Computed values

Calculations on the NbRh/α-Ga2O3(11-20) interface with r2SCAN meta-GGA yield an interface energy per unit area of -1.67 J m-2. With r2SCAN meta-GGA, we obtain for the ditantalum silicide/silicon(100) interface, with segregated Ge an interface energy per unit area of 1.48 J m-2. Calculations on the cadmium/aluminum phosphide (001) interface with r2SCAN meta-GGA yield an interface energy per unit area of 0.88 J m-2. With r2SCAN meta-GGA, we obtain for the Pt2Ge/CdZnTe2(001) interface an interface energy per unit area of 0.88 J m-2. Calculations on the Ti2In5/diamond(100) interface with r2SCAN meta-GGA yield an interface energy per unit area of 3.63 J m-2. Calculations on the yttrium dihydride/silicon(111) interface with r2SCAN meta-GGA yield an interface energy per unit area of -0.07 J m-2. Calculations on Ca5Si3 on Si(001), with segregated Al with r2SCAN meta-GGA yield an interface energy per unit area of 0.40 J m-2. With r2SCAN meta-GGA, we obtain for the LaRh2/H-terminated diamond(100) interface an interface energy per unit area of 1.38 J m-2. With r2SCAN meta-GGA, we obtain for the Mo3Ga/AlGaN2(10-10) interface an interface energy per unit area of 2.30 J m-2. Calculations on the Zr5Si3/aluminum antimonide (110) interface with r2SCAN meta-GGA yield an interface energy per unit area of 0.96 J m-2. Calculations on the VPd2/AlGaN2(0001) interface with r2SCAN meta-GGA yield an interface energy per unit area of 1.51 J m-2. With r2SCAN meta-GGA, we obtain for Ru2Si on ZnO(000-1) an interface energy per unit area of -0.30 J m-2.